Calculated properties

compound  symmetry  system  functional  remark  result  observed
Ga4Al3N7  R3m  -  HSE06  -  calculated band-gap energy 3.1 eV  -
Li8SF6  R-3  -  HSE06  -  calculated band-gap energy 6.4 eV  -
Pb3Cd2S5  I4/mmm  -  LDA  -  directional harmonic mean hole mass ⟨1/mh*⟩⁻¹ 0.239 m₀  -
tetragonal CHN  -  at a pressure of 2 GPa  MGGAC  -  calculated Eg (direct) 7.410 eV  -
LiCoC2O6  R-3  -  HSE06  without LO-TO splitting  maximum zone-center phonon frequency (no LO-TO splitting) 1490 cm⁻¹  -
CrSn4C5  P3m1  -  LDA  -  net magnetic moment μ 0.2 μB/atom  -
Mg5Zr3  I4/mmm  -3% biaxial strain in the (001) plane  r²SCAN  -  lattice parameter a 4.213 Å; length of lattice vector c 19.45 Å; volumetric mass density 3.802 g/cm³; mean nearest-neighbor separation 2.987 Å; shortest Zr–X distance (X in the first shell) 2.979 Å; largest Zr–ligand distance in the first coordination shell 3.433 Å  -
MgZnGa2Al2O8  Imm2  ε_biax = -0.5% in the (001) plane  SevenNet-l3i5 (machine-learned potential)  -  volume per atom 10 A^3/atom  -
Eu2BiSb2  Immm  -1% uniaxial strain along [010]  r²SCAN  -  net magnetic moment μ 2.7 μB/atom  -
CrCoCuIn  P4/nmm  -  PBEsol  -  lattice parameter a 4.154 Å; length of lattice vector c 6.260 Å; volumetric mass density 8.896 g/cm³; mean nearest-neighbor separation 2.551 Å  -
Pt2Zr2O  P4/mmm  -  r²SCAN  -  E_f -1.3 eV/atom  -
SrMgAl3  I-4m2  -  PBEsol  -  softest optical mode frequency at q = 0 (negative if unstable) 115.7 cm⁻¹  -
La4Ti3O12  R-3  ε_biax = -0.8% in the (0001) plane  r²SCAN  -  strain energy per atom 1.920 meV per atom; ⟨σ∥⟩ (tension positive) -2.856 GPa  -
wurtzite CdS  P63mc  uniaxial [1-100] strain of -0.5%  PBEsol+D3(BJ)  -  calculated Eg (direct) 0.953 eV  unstrained CdS (hexagonal, P63mc): band gap = 2.42 eV
rhombohedral USrO4  -  -  LDA  doubtful  electron effective mass m* 4.30 m₀  -
C17H13F3O5S  P-1  at 1 GPa  rVV10  -  volumetric change -6.026 %  -